Computed values

Crystal, System, Method, Remark, "Core-level C 1s binding-energy shift (relative to C bonded to 2 H and 2 C in gaseous BuPO3H2, 1.52 and 1.53 Å from its heavy neighbours) [eV]"
dehydrated amorphous SiO2 surface exposing strained silicon atoms and bearing 1.4 free OH groups per square nanometer, "C atom (in C4H10O3P; bonded to 2 H and 2 C; C-C 1.52 to 1.53 Å) of reacted BuPO3H2 (split into C4H10O3P (on Si) and H (on O)), coverage 0.69 × 10¹⁴ cm⁻²", HSE06 ΔSCF on r²SCAN+rVV10 geometries, "not checked against measurements; one small patch, and a learned potential made the glass; the surface is metastable, as it has a lower form; other products may be lower", 0.10